* Si(001)-(2×1) slab with the remaining surface sites passivated by hydrogen, band of the wag of GeH2 bonded to two Ge (one mode per cell) at the reacting site after the step Ge2H6(g) → Ge2H5* + H* (at the two atoms of one dimer (bare Ge and bare Ge)), 2.4 nm² cell: GGA-PBEsol (remark: not checked against measurements; the product may have lower forms) absolute IR intensity A per cell (E-field perpendicular to the surface) 36 km/mol
* (0001)-oriented β-Si₃N₄ with 6.0 NH₂ and 6.0 NH surface species per nm², band of the antisymmetric Si-N stretch of N bonded to Hf and two Si (one mode per cell) at the reacting site after the step N-H* + N-Hf(NH2)3* → (N)2Hf(NH2)2* + NH3 (earlier: HfCl4 binds at N-H and loses Cl as HCl, then NH3 replaces the grafted group's Cl with NH2, releasing HCl (three times)), 1.5 nm² cell: GGA-PBEsol (remark: not checked against measurements; the product may have lower forms) absolute IR intensity A per cell (E-field perpendicular to the surface) 28 km/mol
* Q³ α-cristobalite SiO₂(101) surface (4.9 SiOH nm⁻²), band of the symmetric C-H stretch of CH3 bonded to Si (3 modes per cell) at the reacting site before the step O-SiMe3* + [AlMe2(OiPr)]2 → O-Al2Me3(OiPr)2* + SiMe4 (earlier: SiMe3(NMe2) binds at O-H and loses NMe2 as HNMe2), 1.6 nm² cell: rev-vdW-DF2 (remark: not checked against measurements) absolute IR intensity A per cell (E-field perpendicular to the surface) 2.5 km/mol
* a-InGaZnO₄ surface at a coverage of 6.9 OH/nm², band of the symmetric N-C stretch of CH2 bonded to C and N (mixed with the C-C stretch of CH3 bonded to C; rock of CH3 bonded to C; the higher in wavenumber of 2 such; one mode per cell) at the reacting site before the step O-SiH2(NEt2)* + H2O → O-SiH2(OH)* + HNEt2 (earlier: SiH2(NEt2)2 binds at O-H and loses NEt2 as HNEt2), 1.2 nm² cell: GGA-PBEsol (remark: not checked against measurements; one small patch, and a learned potential made the glass) absolute IR intensity A per cell (E-field perpendicular to the surface) 13 km/mol